Calculated properties

amorphous oxide of In and Zn in the atomic ratio 1:2, O atom (bonded to 1 In and 3 Zn at 1.96 to 2.20 Å), defect-free, quenched sample 4 | HSE06 on r2SCAN geometries (remark: such values missed their lab check; a learned potential made the glass) | NQCC C_Q for ¹⁷O: -2.46 MHz
amorphous Ga2O3, O atom (bonded to 3 Ga; 3.82 Å from the defect) at an O vacancy (charge 0; the missing O was bonded to 3 Ga; nearest metals Ga at 1.6 Å, Ga at 1.6 Å, Ga at 2.7 Å, Ga at 3.1 Å and Ga at 3.6 Å) | r2SCAN (remark: such values missed their lab check; a learned potential made the glass) | NQCC C_Q for ¹⁷O: 6.39 MHz | EFG asymmetry parameter η: 0.69
amorphous In-Ga-Zn-O (In:Ga:Zn = 2:3:1), O atom (neighbours Ga at 1.87 Å (which has 4 O), Zn at 2.03 Å (4 O), In at 2.19 Å (4 O); 2.61 Å from the defect) at interstitial H (charge -1; as H on metal; nearest metals Ga at 1.6 Å, In at 1.9 Å, Ga at 2.9 Å, In at 3.3 Å and Ga at 3.4 Å) | r2SCAN (remark: such values missed their lab check; a learned potential made the glass; usually not the lowest form at this charge; includes a lasting rearrangement of the glass) | NQCC C_Q for ¹⁷O: 6.02 MHz | EFG asymmetry parameter η: 0.21
amorphous InGaZnO4 (cooled at 270 K/ps), O atom (bonded to 2 Ga; 3.70 Å from the defect) at an O vacancy with one H 2.7 Å away (charge -1; as H on metal; the missing O was bonded to 1 In, 1 Ga and 1 Zn; the metals nearest to the vacant site are In at 1.3 Å, Ga at 1.6 Å, Zn at 2.7 Å, In at 3.1 Å and Ga at 3.4 Å) | LAK on r2SCAN geometries (remark: such values missed their lab check; a learned potential made the glass; metals trap two of the electrons, and in HSE06 such forms are almost never as stable as charge +1) | NQCC C_Q for ¹⁷O: -5.05 MHz
amorphous In-Ga-Zn-O (In:Ga:Zn = 1:4:1), O atom (bonded to 2 Ga and 1 Zn at 1.86 to 1.89 Å), defect-free, quenched sample 5 | r2SCAN (remark: such values missed their lab check; a learned potential made the glass) | NQCC C_Q for ¹⁷O: 4.96 MHz | EFG asymmetry parameter η: 0.80
amorphous In-Ga-Zn-O (In:Ga:Zn = 2:1:1), O atom (bonded to 1 In and 3 Zn; 3.26 Å from the defect) at interstitial H (charge -1; as a hydroxyl; nearest metals Ga at 2.2 Å, Zn at 2.3 Å, In at 2.4 Å, In at 3.0 Å and In at 3.0 Å) | r2SCAN (remark: such values missed their lab check; a learned potential made the glass; it may ionize in a larger cell; metals trap two of the electrons, and in HSE06 such forms are almost never as stable as charge +1) | NQCC C_Q for ¹⁷O: 1.63 MHz | EFG asymmetry parameter η: 0.30
amorphous In-Ga-Zn-O (In:Ga:Zn = 2:2:1), O atom (bonded to 2 In and 1 Ga; 3.11 Å from the defect) at interstitial H (charge -1; as a hydroxyl; nearest metals In at 2.6 Å, Ga at 2.7 Å, In at 2.8 Å, Ga at 2.8 Å and In at 2.8 Å) | LAK on r2SCAN geometries (remark: such values missed their lab check; a learned potential made the glass; metals trap two of the electrons, and in HSE06 such forms are almost never as stable as charge +1; includes a lasting rearrangement of the glass) | NQCC C_Q for ¹⁷O: 4.23 MHz
amorphous oxide of In and Ga in the atomic ratio 2:1, O atom (neighbours Ga at 2.03 Å (which has 5 O), Ga at 2.04 Å (5 O), In at 2.18 Å (5 O), In at 2.37 Å (6 O); 2.42 Å from the defect) at interstitial H (charge -1; as H on metal; nearest metals Ga at 1.7 Å, In at 2.2 Å, In at 2.8 Å, Ga at 2.9 Å and Ga at 3.1 Å) | r2SCAN (remark: such values missed their lab check; a learned potential made the glass; the structure isn't a minimum in HSE06; usually not the lowest form at this charge) | NQCC C_Q for ¹⁷O: -2.49 MHz | EFG asymmetry parameter η: 0.56
amorphous In-Ga-Zn-O (In:Ga:Zn = 2:1:3), O atom (bonded to 2 In and 1 Zn; 2.91 Å from the defect) at interstitial H (charge -1; as H on metal; nearest metals Ga at 1.6 Å, In at 1.9 Å, Zn at 2.7 Å, Zn at 3.0 Å and Ga at 3.2 Å) | HSE06 on r2SCAN geometries (remark: such values missed their lab check; a learned potential made the glass; usually not the lowest form at this charge) | NQCC C_Q for ¹⁷O: 5.00 MHz
amorphous In-Ga-Zn-O (In:Ga:Zn = 5:1:3), O atom (bonded to 2 In and 2 Zn; to 2 In and 1 Zn without the defect; 3.69 Å from the defect) at interstitial H (charge -1; as a hydroxyl; nearest metals Zn at 2.4 Å, Zn at 2.5 Å, In at 2.7 Å, In at 3.0 Å and Zn at 3.1 Å) | HSE06 on r2SCAN geometries (remark: such values missed their lab check; a learned potential made the glass; it may ionize in a larger cell; metals trap two of the electrons, and in HSE06 such forms are almost never as stable as charge +1) | NQCC C_Q for ¹⁷O: 1.93 MHz
amorphous In-Ga-Zn-O (In:Ga:Zn = 1:1:2), O atom (bonded to 3 In and 1 Zn; 3.58 Å from the defect) at interstitial H (charge -1; as a hydroxyl; nearest metals Zn at 2.5 Å, Zn at 2.6 Å, Ga at 2.7 Å, In at 2.9 Å and Zn at 3.0 Å) | HSE06 on r2SCAN geometries (remark: such values missed their lab check; a learned potential made the glass; metals trap two of the electrons, and in HSE06 such forms are almost never as stable as charge +1; includes a lasting rearrangement of the glass) | NQCC C_Q for ¹⁷O: -3.08 MHz
amorphous In-Ga-Zn oxide (In:Ga:Zn = 2:1:2), O atom (bonded to 2 In and 1 Ga; 3.81 Å from the defect) at interstitial H (charge -1; as a hydroxyl; nearest metals Zn at 2.6 Å, Zn at 2.7 Å, In at 2.7 Å, Ga at 3.0 Å and Zn at 3.2 Å) | r2SCAN (remark: such values missed their lab check; a learned potential made the glass; it may ionize in a larger cell; metals trap two of the electrons, and in HSE06 such forms are almost never as stable as charge +1; includes a lasting rearrangement of the glass) | NQCC C_Q for ¹⁷O: 4.40 MHz | EFG asymmetry parameter η: 0.47
amorphous In-Ga-Zn-O (In:Ga:Zn = 1:2:1), O atom (bonded to 3 In and 1 Ga; 3.98 Å from the defect) at an O vacancy holding one H (charge +1; as H on metal; the missing O was bonded to 1 In and 2 Zn; nearest metals Zn at 1.9 Å, In at 1.9 Å, Zn at 1.9 Å, Ga at 3.5 Å and Ga at 3.7 Å) | r2SCAN (remark: such values missed their lab check; a learned potential made the glass; includes a lasting rearrangement of the glass) | NQCC C_Q for ¹⁷O: 2.51 MHz | EFG asymmetry parameter η: 0.80
amorphous In-Ga-Zn-O (In:Ga:Zn = 3:2:1), O atom (bonded to 2 In and 2 Zn at 1.91 to 2.28 Å), defect-free, quenched sample 5 | HSE06 on r2SCAN geometries (remark: such values missed their lab check; a learned potential made the glass) | NQCC C_Q for ¹⁷O: 3.04 MHz
amorphous oxide of Ga and Zn in the atomic ratio 1:2, O atom (bonded to 2 Ga and 2 Zn; 2.69 Å from the defect) at an O vacancy (charge +2; the missing O was bonded to 1 Ga and 3 Zn; nearest metals Zn at 2.1 Å, Ga at 2.3 Å, Zn at 2.5 Å, Zn at 2.7 Å and Zn at 2.9 Å) | HSE06 on r2SCAN geometries (remark: such values missed their lab check; a learned potential made the glass; includes a lasting rearrangement of the glass) | NQCC C_Q for ¹⁷O: 1.80 MHz
amorphous In-Zn oxide (In:Zn = 2:1), O atom (bonded to 3 In; 3.81 Å from the defect) at an O vacancy (charge +2; the missing O was bonded to 2 In and 1 Zn; nearest metals In at 2.1 Å, Zn at 2.4 Å, In at 3.0 Å, Zn at 3.0 Å and In at 3.2 Å) | HSE06 on r2SCAN geometries (remark: such values missed their lab check; a learned potential made the glass; includes a lasting rearrangement of the glass) | NQCC C_Q for ¹⁷O: 3.00 MHz
amorphous In-Ga oxide (In:Ga = 3:1), O atom (bonded to 3 In; 2.80 Å from the defect) at interstitial H (charge -1; as H on metal; nearest metals In at 1.8 Å, In at 1.9 Å, Ga at 2.8 Å, In at 3.1 Å and In at 3.4 Å) | HSE06 on r2SCAN geometries (remark: such values missed their lab check; a learned potential made the glass; usually not the lowest form at this charge) | NQCC C_Q for ¹⁷O: 6.70 MHz
amorphous In-Ga-Zn-O (In:Ga:Zn = 3:1:1), O atom (bonded to 2 In, 1 Ga and 1 Zn; 3.98 Å from the defect) at interstitial H (charge +1; as a hydroxyl; nearest metals Ga at 2.4 Å, In at 2.6 Å, Ga at 2.6 Å, In at 2.9 Å and In at 2.9 Å) | r2SCAN (remark: such values missed their lab check; a learned potential made the glass) | NQCC C_Q for ¹⁷O: -2.18 MHz | EFG asymmetry parameter η: 0.47
amorphous oxide of Ga and Zn in the atomic ratio 1:1, O atom (bonded to 2 Ga and 1 Zn; 2.22 Å from the defect) at an O vacancy (charge +2; the missing O was bonded to 2 Ga and 2 Zn; nearest metals Ga at 1.8 Å, Ga at 2.0 Å, Zn at 2.1 Å, Zn at 2.6 Å and Zn at 3.4 Å) | HSE06 on r2SCAN geometries (remark: such values missed their lab check; a learned potential made the glass; the sign means little, as η is near 1) | NQCC C_Q for ¹⁷O: 5.51 MHz
amorphous In-Ga-Zn-O (In:Ga:Zn = 5:1:6), O atom (of a hydroxyl; neighbours In at 2.26 Å (which has 6 O), In at 2.37 Å (6 O), In at 2.39 Å (5 O); H at 0.973 Å; 0.97 Å from the defect) at interstitial H (charge -1; as a hydroxyl; nearest metals Zn at 2.6 Å, In at 2.7 Å, Ga at 2.8 Å, In at 2.9 Å and In at 2.9 Å) | LAK on r2SCAN geometries (remark: such values missed their lab check; a learned potential made the glass; it may ionize in a larger cell; metals trap two of the electrons, and in HSE06 such forms are almost never as stable as charge +1) | NQCC C_Q for ¹⁷O: -5.83 MHz | EFG asymmetry parameter η: 0.37
amorphous In-Ga-Zn oxide (In:Ga:Zn = 10:1:1), O atom (bonded to 3 In; 3.52 Å from the defect) at an O vacancy holding one H (charge -1; as H on metal; the missing O was bonded to 4 In; nearest metals In at 2.0 Å, In at 2.5 Å, In at 2.5 Å, Ga at 2.7 Å and In at 3.2 Å) | HSE06 on r2SCAN geometries (remark: such values missed their lab check; a learned potential made the glass; it may ionize in a larger cell; metals trap two of the electrons, and in HSE06 such forms are almost never as stable as charge +1; includes a lasting rearrangement of the glass) | NQCC C_Q for ¹⁷O: 5.48 MHz
amorphous oxide of In and Zn in the atomic ratio 1:1, O atom (bonded to 2 In and 2 Zn; 2.82 Å from the defect) at an O vacancy (charge 0; the missing O was bonded to 1 In and 3 Zn; nearest metals In at 1.5 Å, Zn at 1.9 Å, Zn at 2.2 Å, Zn at 2.9 Å and Zn at 3.3 Å) | r2SCAN (remark: such values missed their lab check; a learned potential made the glass) | NQCC C_Q for ¹⁷O: -1.27 MHz | EFG asymmetry parameter η: 0.89
amorphous oxide of Ga and Zn in the atomic ratio 1:5, O atom (bonded to 1 Ga and 3 Zn at 1.90 to 2.03 Å), defect-free, quenched sample 6 | r2SCAN (remark: such values missed their lab check; a learned potential made the glass) | NQCC C_Q for ¹⁷O: 1.84 MHz | EFG asymmetry parameter η: 0.87
amorphous oxide of In and Zn in the atomic ratio 1:3, O atom (bonded to 2 In and 2 Zn; 3.25 Å from the defect) at an O vacancy (charge +2; the missing O was bonded to 1 In and 3 Zn; nearest metals Zn at 2.2 Å, Zn at 2.4 Å, Zn at 2.4 Å, In at 2.6 Å and Zn at 3.1 Å) | HSE06 on r2SCAN geometries (remark: such values missed their lab check; a learned potential made the glass) | NQCC C_Q for ¹⁷O: -2.85 MHz
amorphous oxide of Ga and Zn in the atomic ratio 5:1, O atom (bonded to 2 Ga and 1 Zn; 3.71 Å from the defect) at an O vacancy (charge 0; the missing O was bonded to 3 Ga; nearest metals Ga at 1.5 Å, Ga at 1.6 Å, Ga at 2.2 Å, Ga at 3.1 Å and Zn at 3.5 Å) | r2SCAN (remark: such values missed their lab check; a learned potential made the glass; the sign means little, as η is near 1) | NQCC C_Q for ¹⁷O: 5.21 MHz | EFG asymmetry parameter η: 0.98
amorphous In-Ga-Zn oxide (In:Ga:Zn = 1:1:4), O atom (bonded to 1 In, 1 Ga and 1 Zn; 2.76 Å from the defect) at interstitial H (charge +1; as a hydroxyl; nearest metals Zn at 2.4 Å, Ga at 2.4 Å, Zn at 2.6 Å, In at 2.7 Å and Ga at 3.3 Å) | LAK on r2SCAN geometries (remark: such values missed their lab check; a learned potential made the glass; includes a lasting rearrangement of the glass) | NQCC C_Q for ¹⁷O: 5.15 MHz
amorphous oxide of Ga and Zn in the atomic ratio 2:1, O atom (bonded to 1 Ga and 2 Zn; to 1 Ga and 3 Zn without the defect; 2.48 Å from the defect) at an O vacancy holding one H (charge -1; as H on metal; the missing O was bonded to 2 Ga and 1 Zn; nearest metals Ga at 1.7 Å, Zn at 2.0 Å, Ga at 2.5 Å, Zn at 3.0 Å and Ga at 3.1 Å) | r2SCAN (remark: such values missed their lab check; a learned potential made the glass; metals trap two of the electrons) | NQCC C_Q for ¹⁷O: 5.74 MHz | EFG asymmetry parameter η: 0.33
amorphous In-Ga-Zn-O (In:Ga:Zn = 4:1:1), O atom (bonded to 2 In, 1 Ga and 1 Zn at 1.94 to 2.22 Å), defect-free, quenched sample 7 | r2SCAN (remark: such values missed their lab check; a learned potential made the glass; the sign means little, as η is near 1) | NQCC C_Q for ¹⁷O: 2.84 MHz | EFG asymmetry parameter η: 0.98
amorphous In-Ga oxide (In:Ga = 1:5), O atom (bonded to 1 In and 2 Ga; 3.67 Å from the defect) at interstitial H (charge -1; as a hydroxyl; nearest metals Ga at 2.5 Å, Ga at 2.5 Å, Ga at 2.6 Å, Ga at 2.6 Å and Ga at 3.0 Å) | HSE06 on r2SCAN geometries (remark: such values missed their lab check; a learned potential made the glass; metals trap two of the electrons, and in HSE06 such forms are almost never as stable as charge +1) | NQCC C_Q for ¹⁷O: 4.95 MHz
amorphous oxide of In and Ga in the atomic ratio 1:1, O atom (bonded to 2 In and 1 Ga; 2.58 Å from the defect) at an O vacancy holding one H (charge -1; as H on metal; the missing O was bonded to 2 In and 1 Ga; nearest metals Ga at 1.5 Å, In at 1.8 Å, In at 2.3 Å, Ga at 3.0 Å and Ga at 3.3 Å) | r2SCAN (remark: such values missed their lab check; a learned potential made the glass; it may ionize in a larger cell; metals trap two of the electrons, and in HSE06 such forms are almost never as stable as charge +1; the sign means little, as η is near 1) | NQCC C_Q for ¹⁷O: -6.11 MHz | EFG asymmetry parameter η: 0.91
amorphous oxide of In and Zn in the atomic ratio 5:1, O atom (bonded to 3 In; 3.27 Å from the defect) at an O vacancy (charge +2; the missing O was bonded to 3 In; nearest metals In at 2.3 Å, In at 2.4 Å, In at 2.4 Å, In at 3.2 Å and In at 3.5 Å) | r2SCAN (remark: such values missed their lab check; a learned potential made the glass) | NQCC C_Q for ¹⁷O: 5.08 MHz | EFG asymmetry parameter η: 0.30
amorphous In-Ga-Zn oxide (In:Ga:Zn = 1:3:6), O atom (bonded to 2 Ga and 1 Zn; 3.15 Å from the defect) at an O vacancy holding one H (charge -1; as H on metal; the missing O was bonded to 4 Zn; nearest metals Zn at 1.6 Å, Zn at 1.8 Å, Zn at 1.8 Å, Zn at 2.3 Å and Zn at 3.1 Å) | LAK on r2SCAN geometries (remark: such values missed their lab check; a learned potential made the glass; metals trap two of the electrons, and in HSE06 such forms are almost never as stable as charge +1) | NQCC C_Q for ¹⁷O: 5.58 MHz